Calculated properties

* NbWNi₂Rh₂ (Imm2, orthorhombic): r²SCAN density 12.12 g/cm³, mean distance to the nearest neighbour 2.523 Å, lattice constant a 4.707 Å, lattice constant b 5.085 Å, lattice constant c 6.866 Å, mean distance from the Ni site to its 6 nearest neighbours 2.410 Å
* TiAgBr6 (P-1): r²SCAN density 4.203 g/cm³, mean distance to the nearest neighbour 2.511 Å, lattice constant a 5.974 Å, lattice constant b 6.948 Å, lattice constant c 7.099 Å, mean distance from the Br site to its first shell of neighbours 2.552 Å